Calculated properties

r2SCAN+rVV10 run on platinum monogermanide (001)/rhombohedral copper aluminum oxide (01-12) (remark: this method failed a lab check: work of separation) finished: ideal work of separation = 0.84 J/m²
DFT (r2SCAN) run on Ti5Si3(0001)/Si(111) contact with As dopant atoms on interfacial Si sites, 0.65×10¹⁴ per cm² (remark: another sort of site lies lower; the contact is strongly strained; the reference site may not be converged; an idealized interface; this method failed its lab check) finished: segregation energy from bulk Si = -1.20 eV, impurity segregation energy (interface minus bulk Ti5Si3) = -0.19 eV
r2SCAN+rVV10 run on LiPb(10-11)/calcium peroxide (001) (remark: this method failed a lab check: work of separation) finished: ideal work of separation = 2.73 J/m²
DFT (r2SCAN) run on interstitial fluorine at the interface of Si0.5Ge0.5 grown on (110)-oriented silicon, 0.6×10¹⁴ per cm² (remark: the alloy is an ordered stand-in) finished: segregation energy from bulk Si = -0.11 eV, impurity segregation energy (interface minus bulk Si0.5Ge0.5) = 0.03 eV
r2SCAN+rVV10 run on Fe(110) on BN(0001) (layered boron nitride structure) (remark: this method failed its lab check) finished: ideal work of separation = 0.30 J/m², work of adhesion (limited to the metal's work of cohesion) = 0.30 J/m², Young contact angle θY = 153 ° [experiment: Fe on BN (cubic): work of adhesion = 0.812 J/m² (polycrystal, liquid metal, high pressure high temperature contact, from solidified droplets, wetting angle)]
DFT (r2SCAN) run on Al3Pd in contact with hafnium oxide (remark: a learned potential made the glass; this method failed a lab check: effective work function on HfO₂) finished: Φm,eff = 3.471 eV
dielectric-dependent PBE0 run on Ti0.8Y0.2O1.9/silicon (remark: a learned potential made the glass; this method failed its lab check) finished: calculated dielectric film band gap (Eg) = 4.923 eV
r2SCAN+rVV10 run on tantalum(111)/CoSn(0001) finished: ideal work of separation = 4.60 J/m², shortest interfacial contact distance = 2.27 angstrom, Φ(Ta) − Φ(CoSn) = -0.93 eV
a dielectric-dependent hybrid + SOC run on strontium stannate/yttrium indium oxide interface (substrate: SrSnO3(001)) finished: valence band offset of SrSnO3 with respect to YInO3 = -0.803 eV, calculated Eg(SrSnO3) = 4.281 eV, calculated Eg(YInO3) = 4.747 eV
r2SCAN+rVV10 with HSE06 band edges run on lanthanum oxyorthosilicate (100)/hafnium trisulfide (001) heterostructure finished: valence band offset of La2SiO5 with respect to HfS3 = 0.56 eV, conduction band offset of La2SiO5 with respect to HfS3 = 4.86 eV
r2SCAN+rVV10 run on hafnium digermanide (021)/silicon disulfide (110) (remark: this method failed a lab check: work of separation) finished: ideal work of separation = 0.19 J/m²
dielectric-dependent PBE0 run on amorphous Zr0.9La0.1O1.67N0.19 on GaN (remark: a learned potential made the glass) finished: calculated dielectric film band gap (Eg) = 4.904 eV
r2SCAN+rVV10 run on cubic cadmium sulfide (110)/copper(I) bromide (110) heterostructure (remark: not checked against measurements) finished: valence band offset of CdS with respect to CuBr = -1.53 eV, conduction band offset of CdS with respect to CuBr = -0.88 eV
r2SCAN with HSE06 band edges run on silicon(111) covered by YPb3 (remark: this method failed its lab check) finished: n-type barrier height = 0.24 eV, p-type barrier height = 0.88 eV
a dielectric-dependent hybrid + SOC run on lanthanum aluminate/LaxY1−xAlO3 (x = 0.5) interface (substrate: LaAlO3(001)) (remark: this method failed a lab check: barrier for electrons) finished: conduction band offset of La0.5Y0.5AlO3 with respect to LaAlO3 = 0.808 eV
r2SCAN+rVV10 with HSE06 band edges run on osmium monosilicide (100)/Na2HgO2(001) heterostructure finished: valence band offset of OsSi with respect to Na2HgO2 = 0.80 eV, conduction band offset of OsSi with respect to Na2HgO2 = -1.19 eV